Simulation summary

[r²SCAN] TaW (Fd-3m) (remark: doubtful): Fermi velocity averaged over the Fermi surface = 6.720 10⁵ m/s
[LDA (VWN)] AuVHf2 (P4/mmm): Fermi velocity averaged over the Fermi surface = 3.170 10⁵ m/s
[GGA-PBEsol] Cu3Au-type Pt3Ti: Fermi velocity averaged over the Fermi surface = 2.447 10⁵ m/s
[OFR2] AlZnAgSc (F-43m), +2% biaxial strain parallel to (001): Fermi velocity averaged over the Fermi surface = 7.771 10⁵ m/s, E(ε) − E(0) = 3.109 meV per atom, average in-plane stress (tensile positive) = 1.721 GPa
[HISS] CuAuSn (I4mm) (remark: doubtful): Fermi velocity averaged over the Fermi surface = 12.89 10⁵ m/s
[HSE] Pt2YCa (P4/mmm), uniaxial [001] strain of +1.5%, laterally clamped (remark: doubtful): Fermi velocity averaged over the Fermi surface = 6.494 10⁵ m/s
[r²SCAN] TaZnSi2 (P4/mmm), on the lattice of TaZnAl2 (remark: doubtful): Fermi velocity averaged over the Fermi surface = 5.720 10⁵ m/s
[TM] CdMg (P4/mmm), fixed PdCd cell (remark: doubtful): Fermi velocity averaged over the Fermi surface = 11.95 10⁵ m/s
[LDA (VWN)] ZnAgIn2 (Pm) (remark: doubtful): Fermi velocity averaged over the Fermi surface = 11.11 10⁵ m/s
[GGA-PBEsol] AgRuW2 (Cmmm) (remark: doubtful): Fermi velocity averaged over the Fermi surface = 4.628 10⁵ m/s
[r²SCAN] AlPtRhTi (I-4m2): Fermi velocity averaged over the Fermi surface = 3.376 10⁵ m/s
[r²SCAN] AuInAg2 (P4/mmm), on the lattice of AuInSn2 (remark: doubtful): Fermi velocity averaged over the Fermi surface = 8.702 10⁵ m/s
[DFT-LDA] RhSr2 (Fm-3m): Fermi velocity averaged over the Fermi surface = 3.559 10⁵ m/s, direction-averaged ωp = 3.565 eV, directionally averaged resistivity–mean free path product = 15.25 10⁻¹⁶ Ω m²
[WC] Li2PtCa (P4/mmm), fixed CaPtAu2 cell (remark: doubtful): Fermi velocity averaged over the Fermi surface = 5.165 10⁵ m/s
[DFT-LDA] GaAgZn2 (P4/mmm) (remark: doubtful): Fermi velocity averaged over the Fermi surface = 10.81 10⁵ m/s
[r²SCAN] AgZnSr (P-6m2), fixed SrAuAg cell (remark: doubtful): Fermi velocity averaged over the Fermi surface = 5.810 10⁵ m/s, ρλ along the c-axis = 21.88 10⁻¹⁶ Ω m²
[r²SCAN] CuAu2Mo (P4/mmm) (remark: doubtful): Fermi velocity averaged over the Fermi surface = 4.536 10⁵ m/s
[HSE] LaNa2Ba (P4/mmm) (remark: doubtful): Fermi velocity averaged over the Fermi surface = 2.953 10⁵ m/s
[DFT-LDA] SnAlAg2 (P4/mmm) (remark: doubtful): Fermi velocity averaged over the Fermi surface = 10.87 10⁵ m/s
[HSE] NbRhAl2 (P4/mmm) (remark: doubtful): Fermi velocity averaged over the Fermi surface = 7.118 10⁵ m/s
[BEEF-vdW] Sc2TeS (R3m): Fermi velocity averaged over the Fermi surface = 2.674 10⁵ m/s
[HSE] La2Sc (I4/mmm) (remark: doubtful): Fermi velocity averaged over the Fermi surface = 3.547 10⁵ m/s
[GGA-PBEsol] CdSnS2 (P3m1), fixed SnHgS2 cell (remark: doubtful): Fermi velocity averaged over the Fermi surface = 3.343 10⁵ m/s
[GGA-PBEsol] CaSrBa2 (Cmm2) (remark: doubtful): Fermi velocity averaged over the Fermi surface = 2.216 10⁵ m/s
[GGA-PBEsol] ZnVSc2 (P4/mmm), fixed Sc2NbZn cell (remark: doubtful): Fermi velocity averaged over the Fermi surface = 2.219 10⁵ m/s
[GGA-PBEsol] GaAgSc2 (Fm-3m): Fermi velocity averaged over the Fermi surface = 2.627 10⁵ m/s
[DFT-LDA] CdAu2Ce (Fm-3m) (remark: doubtful): Fermi velocity averaged over the Fermi surface = 1.886 10⁵ m/s
[WC+SOC] AuPtRhTi (Pmmm): Fermi velocity averaged over the Fermi surface = 2.337 10⁵ m/s
[vdW-DF-cx] ZnPd3 (Pmmm): Fermi velocity averaged over the Fermi surface = 3.109 10⁵ m/s
[HSE] 1T-PdSe2 (remark: doubtful): Fermi velocity averaged over the Fermi surface = 5.027 10⁵ m/s
[SCAN] PdNbGe (P-6m2) (remark: doubtful): Fermi velocity averaged over the Fermi surface = 3.372 10⁵ m/s
[vdW-DF2] Ga2IrRu (P4/mmm) (remark: doubtful): Fermi velocity averaged over the Fermi surface = 6.262 10⁵ m/s